| Formula | Space group | System | Method | Remark | Result |
|---|---|---|---|---|---|
| quartz (silicon dioxide) | P3221 | (B_{Si}–Ge_{Si}) defect complex, charge +1, spin 1, about C1 symmetry, nucleus: Ge with 4 O at 1.71 to 1.79 Å, part of the defect, 3.55 Å from the atom with the most spin | PBEsol on HSE06 geometries | HSE06, which gave the structure, may spread the hole too far; the isotropic part lacks core polarization | isotropic ⁷³Ge hyperfine constant 1.92 MHz; ⁷³Ge dipolar hyperfine constant T (A∥ = a_iso + 2T) -0.17 MHz |
| reaction Si2* → 2 Si* on Al-terminated RuAl(100) | - | - | RPBE//rev-vdW-DF2 | not checked against measurements | ΔE of reaction with adsorbates at infinite separation -0.02 eV |
| non-crystalline In–Ga–Zn oxide with [In]:[Ga]:[Zn] = 2:1:1 | - | O atom (of a hydroxyl; neighbours Zn at 1.99 Å (which has 4 O), In at 2.23 Å (6 O), In at 2.35 Å (7 O); H at 0.969 Å; 0.97 Å from the defect) at interstitial H (charge -1; as a hydroxyl; nearest metals Zn at 2.3 Å, In at 2.6 Å, In at 2.7 Å, In at 3.0 Å and In at 3.0 Å) | HSE06 ΔSCF on r²SCAN geometries | a learned potential made the glass; it may ionize in a larger cell; metals trap two of the electrons, and in HSE06 such forms are almost never as stable as charge +1; without the cell's charged background, about 0.2 eV higher per unit of positive charge | ΔBE(O 1s) relative to the O mean in the defect-free film 1.73 eV |
| amorphous oxide of Ga and Zn in the atomic ratio 5:1 | - | Ga atom (bonded to 4 O at 1.84 to 1.88 Å), undefected host, quenched structure no. 2 | r²SCAN with semicore states | such values missed their lab check; a learned potential made the glass; the sign means little, as η is near 1 | nuclear quadrupole coupling constant C_Q of ⁷¹Ga 15.5 MHz |
| a-InGaZnO (In:Ga:Zn = 1:2:1) with one O atom replaced by N | - | at an O site with original bond lengths of 1.82 and 1.87 Å (Ga–O) and 2.08 Å (In–O) | HSE06 hybrid DFT | a learned potential made the glass; not checked against measurements, and a related check on crystals missed; a single hole may be bound too weakly; one site in one model | transition level ε(0/+) measured down from the CBM 1.61 eV; transition level ε(−/0) measured down from the CBM 0.64 eV; transition level ε(0/+) measured from the VBM 1.14 eV; transition level ε(−/0) measured from the VBM 2.11 eV |
| the gas-phase dissociative ionization e⁻ + Rh(MeCp)(C2H4) → Rh(C2H4) + MeCp⁺ + 2 e⁻ | - | - | r²SCAN-D4//ωB97X-D3(BJ) | not checked against measurements; a ground state's spin is unsure | thermodynamic threshold (T = 0 K) 11.12 eV |
| wurtzite zinc(II) oxide | - | As_{O} center, charge 0, spin 1/2, about Cs symmetry, nucleus: Zn with 3 O at 1.95 to 1.97 Å and 1 As at 2.33 Å, 2.33 Å from the atom with the most spin, mean of 2 alike | PBEsol on HSE06 geometries | - | ⁶⁷Zn quadrupolar coupling constant CQ 14.5 MHz; net unpaired spin inside the atomic Voronoi polyhedron 0.049 electrons |
| surface reaction CH3CH2CH3_ads → CH3CH2CH2_ads + H_ads on single-crystal Ni(111) | - | - | harmonic transition-state theory on RPBE//rev-vdW-DF2 | the reactant is unbound in this method, so this means little | base-10 logarithm of the forward reaction rate constant in s⁻¹ at 200 °C 1.9; base-10 logarithm of the forward reaction rate constant in s⁻¹ at 300 °C 3.7; base-10 logarithm of the forward reaction rate constant in s⁻¹ at 400 °C 4.9 |
| gas-phase dissociative electron attachment e⁻ + Te(SMe)2 → Te(SMe)⁻ + SMe | - | - | PBE0-D3(BJ)//ωB97X-D3(BJ) | not checked against measurements | thermodynamic threshold (T = 0 K) 0.27 eV |
| Si(OH)F2-F + H3O⁺(aq) (acid hydrolysis, Si–F cleavage) | - | 3 additional explicit water molecules, 1 M etchant, associative mechanism | DLPNO-CCSD(T)/CBS//B3LYP-D4 plus ωB97M-V/SMD solvation | this method missed its lab check; probably too high, as the hydronium must stay beside the bond | G(product complex) − G(separated reactants) at 25 °C 67.8 kJ mol⁻¹ |
| MoF5* dissociation to MoF4* + F* on B/Mo(110) with 23.2 B atoms/nm² | - | surface cell area 1.12 nm² | RPBE//rev-vdW-DF2 | this method puts whole depositions too far uphill; a ligand has nearly left the adsorbed molecule; an adsorbed state may be short-lived | ΔE of reaction with adsorbates at infinite separation -1.40 eV |
| β-Si3N4 (0001) surface with NH2 and NH densities of 6.0 and 6.0 nm⁻², respectively | - | reaction N-H* + Zr(NEtMe)4 → N-Zr(NEtMe)3* + HNEtMe (first ligand exchange), 1.50 nm² surface cell | RPBE//r²SCAN+rVV10 | not checked against measurements | energy of adsorption before reaction, with negative values for bound states 1.28 eV; energy of reaction between isolated reactants and isolated products 0.56 eV; ΔE_rxn from the separated reactants to the separated products, at the most favourable site found 0.78 eV; reaction energy ΔE, separated reactants → adsorbed products (before desorption) 2.08 eV |
| bare monoclinic ZrO2(-111) | - | surface O atom (bonded to 2 Zr, and to Si of the adsorbate; 0.2 Å above the adsorbate-free surface's top heavy atom) beside reacted SiH2I2 (split into H2ISi (on O and Zr) and I (on Zr)), coverage 0.75 per nm² | HSE06 ΔSCF on r²SCAN+rVV10 geometries | its lab check passed, but had no case like this; other products may be lower | O 1s XPS peak position on a binding-energy scale zeroed at the adsorbate-free surface's vacuum level and calibrated with one measured line 536.37 eV; ΔBE(O 1s) vs. the substrate peak 1.19 eV |
| entrance-channel complex of the gas-phase MoBr4 + SiH4 → Mo(SiH3)Br3 + HBr silylation | - | spin multiplicity 3 | r²SCAN-D4//ωB97X-D3(BJ) | not checked against measurements | enthalpy at 298 K with respect to the infinitely separated reactants -1.3 kJ mol⁻¹ |
| gaseous Ge(OH)2 | - | name: dihydroxogermanium | ωB97M-V//ωB97X-D3(BJ) | - | proportion of O 2p character in the vertically ionised molecular orbital 38 %; proportion of Ge 4s character in the vertically ionised molecular orbital 33 %; proportion of Ge 4p character in the vertically ionised molecular orbital 23 %; rms radius of the orbital vacated by ionization without geometry relaxation 1.7 Å |
| noncentrosymmetric orthorhombic Pca2₁ polymorph of HfO2 | - | coherent (nucleation-free) switching with polar-spacer role reversal, (111) film, -1% biaxial strain | DFT-LDA | not checked against measurements; the band's highest image may be no saddle; another path to the same state is lower | activation barrier for ferroelectric switching 106.3 meV per formula unit |
| tetragonal P42/nmc phase of Hf0.5Zr0.5O2 with Al (6.25% of cation sites) and Sc (6.25% of cation sites), charge-balanced by vacancies on 3.12% of the O sublattice | - | 0 GPa, Hf14Zr14Al2Sc2O62 quasirandom supercell, single configuration | HSE06 on r²SCAN+rVV10 geometries | not checked against measurements; a more distorted form of the stress-free polar phase is lower; the tetragonal cell is distorted, and is tetragonal only on average | ΔE_HOMO relative to the polar Pca2_1 phase, aligned at the anions -0.10 eV; anion-aligned conduction band edge, with the polar Pca21 phase's conduction band edge as zero 0.46 eV |
| β-gallia | - | Li_{Ga} center, at the Ga site with 4 O neighbors (average distance 1.84 Å), spin moment 1 μB in the -1 charge state and 0 μB in the -2 charge state, with the -2 charge state in a metastable structure | HISS + one-dimensional multiphonon theory with HSE06 coupling | depends on where the coupling is taken; such values missed their lab check badly, and real capture can be far faster | electron capture cross section by direct multiphonon emission at 300 K for the defect in charge state -1 1.4e-23 cm² |
| gallium(III) nitride | P63mc | As substituting for N at the I2 intrinsic stacking fault on (0001), net charge 0 e | r2SCAN meta-GGA | - | arsenic Bader net charge at the nearest site to the fault plane -1.00 e; distance between arsenic and its closest atom, for As on the site nearest the fault plane 2.249 Å; Q_Bader(As), far from the fault -1.02 e; distance between As and its closest neighboring atom, far from the fault 2.251 Å; ΔV_rel at a site remote from the fault plane 17.3 Å³ |
| non-crystalline In–Ga–Zn oxide with [In]:[Ga]:[Zn] = 5:1:3 | - | O atom (of a hydroxyl; neighbours Zn at 2.01 Å (which has 4 O), In at 2.17 Å (5 O), In at 2.30 Å (6 O); H at 1.002 Å; 1.0 Å from the defect) at interstitial H (charge +1; as a hydroxyl; nearest metals Zn at 2.2 Å, Ga at 2.5 Å, In at 2.7 Å, In at 2.7 Å and In at 2.7 Å) | r2SCAN meta-GGA | not checked against measurements; a learned potential made the glass; the structure isn't a minimum in HSE06; without the cell's charged background, about 0.2 eV higher per unit of positive charge; with the core hole its sign may differ | initial-state O 1s core-level binding energy shift relative to the O average in the defect-free film 0.83 eV; initial-state oxygen 1s core-electron binding energy minus that of the same atom without the defect 1.59 eV |
| fluorinated hexagonal La2O3(0001), with 15.0 F per nm² | - | surface O atom (bonded to 4 La; 2.3 Å below the surface's top heavy atom) | r²SCAN on r²SCAN+rVV10 geometries | one of several forms of this termination; the surface is metastable, as it has a lower form | O Bader charge (ground state) -1.34 e |
| TaN(001)/a-SiO2/TaN(001) stack with 4.0 extra O atoms per nm² | - | Si atom (bonded to 4 O at 1.60 to 1.63 Å; 5.4 Å into the amorphous SiO2 from the electrode's outer plane) in a stack | LAK ΔSCF on r²SCAN geometries | atoms' shifts narrowly missed their lab check; one small model of the interface; the oxide's binding energies are probably too high | Si 2p XPS peak position in binding energy (EF = 0, calibrated to one measured peak) 103.71 eV |
| InGaZnO4 (amorphous, low density, 5.24 g/cm³) | - | O atom (bonded to 2 In and 1 Zn; 3.83 Å from the defect) at interstitial H (charge -1; as a hydroxyl; nearest metals Zn at 2.4 Å, Zn at 2.4 Å, Ga at 2.7 Å, In at 3.0 Å and Zn at 3.4 Å) | r2SCAN meta-GGA | such values missed their lab check; a learned potential made the glass; metals trap two of the electrons, and in HSE06 such forms are almost never as stable as charge +1; includes a lasting rearrangement of the glass | C_Q (e²qQ/h) of ¹⁷O 4.38 MHz; ηQ 0.47 |
| HfO2 in the orthorhombic Pbcn structure with 18.8% In on the cation sublattice and 4.69% charge-compensating vacancies on the O sublattice | - | 0 GPa, Hf26In6O61 quasirandom supercell, single configuration | r²SCAN+rVV10 | - | mean qB(In) 1.97 e; mean qB(Hf) 2.73 e; mean qB(O) -1.36 e |
| (10-14) facet of NiCl2 | - | reaction Ni(THF)2* + 2 Cl* → Ni vacancy + NiCl2(THF)2(g) at a top Ni atom (originally bonded to 5 Cl), 1.44 nm² surface cell | rev-vdW-DF2//r²SCAN+rVV10 | not checked against measurements | desorption energy of the etching product 2.21 eV |
| gaseous Mo(PhEt) | - | name: (ethylbenzene)molybdenum | ωB97X-D3(BJ) | - | shortest center-to-ligand Mo-C distance 2.153 Å; maximum Mo–C distance (central atom to ligand) 2.159 Å |
| gaseous SiCl3(Me-amd) | - | name: trichloro(N,N'-dimethylacetamidinato)silane | binary-encounter-Bethe (BEB) theory on Hartree-Fock orbitals with an ωB97M-V threshold | not checked against measurements | ⟨σ_ion v⟩ for Maxwellian electrons at kT_e = 2 eV 4.9e-16 m³/s; ⟨σ_ion v⟩ for Maxwellian electrons at kT_e = 3 eV 4.3e-15 m³/s; ⟨σ_ion v⟩ for Maxwellian electrons at kT_e = 5 eV 3e-14 m³/s; ⟨σ_ion v⟩ for Maxwellian electrons at kT_e = 10 eV 1.6e-13 m³/s |
| SiCl2 adsorbed on Si-terminated PtSi(011) (axes b < a < c) | - | - | optB88-vdW//rev-vdW-DF2 | the same calculation in rev-vdW-DF2 missed its lab check on binding energies | harmonic-oscillator adsorption free energy at 10 Pa, 200 °C -0.78 eV; harmonic-oscillator adsorption free energy at 10 Pa, 300 °C -0.53 eV; harmonic-oscillator adsorption free energy at 10 Pa, 400 °C -0.27 eV |
| Cu2O(100) slab with 5.6 bridge-bonded OH per nm² (native Cu oxide model) | - | reaction O-H* + Ru(tmm)(CO)3 → O-Ru(CO)3(tmm·H)* (Ru(tmm)(CO)3 = tricarbonyl(trimethylenemethane)ruthenium), supercell area 1.43 nm², p_gas = 10 Pa | transition-state theory on rev-vdW-DF2//r²SCAN+rVV10 | this method missed its lab check on sticking probabilities; with estimated vibrations | Arrhenius activation energy for reaction from the adsorbed state (250 °C) 0.91 eV; lg(k/s⁻¹) for the reaction starting from the adsorbed state, 250 °C 3.5; decadic logarithm of the reverse reaction rate constant, k in s⁻¹, at 250 °C 7.5; log10 of the site-normalised forward rate (s⁻¹) at 250 °C, reverse step neglected -4.9 |
| one Ni atom on free-standing monolayer GaSe with one Se vacancy in the upper face | - | at its deepest site | r²SCAN+rVV10 | - | atom height above the monolayer mid-plane 0.53 Å; QTAIM charge of Ni -0.53 e; atomic moment of nickel by Hirshfeld analysis 0.00 μ_B; total magnetization 0 μ_B; nearest-neighbour Ni–Ga distance 2.24 Å |
| extra S atom at an in-layer interstitial site of free-standing ML 2H-WS2 at 2% compressive biaxial strain | - | - | HSE06 hybrid DFT | the same atoms are lower as another defect; such values missed their lab check | transition level ε(−/0) measured from the VBM 2.19 eV; transition level ε(−/0) measured down from the CBM 0.36 eV; ε(0/-1) − E_vac -3.84 eV |
| bond cleavage in isolated AuCl(PF3)⁻ giving AuCl⁻ + PF3 | - | - | ωB97M-V//ωB97X-D3(BJ) | not checked against measurements | dissociation energy at 0 K 1.14 eV |